| compound | symmetry | method | remark | energy of mixing from Ti2RuSi2 and V2RuSi2 in the P4/mbm structure [meV/atom] |
|---|---|---|---|---|
| TiVRuSi2 | Pmc21 | SG4 | doubtful: the cell and its end members may not have kept one structure | 12.23 |